First-principles data

- monoclinic CuSr2 (C2/m): r²SCAN+rVV10 Cu–Cu nearest-neighbor distance 2.46 Å, shortest Sr–Cu distance 3.11 Å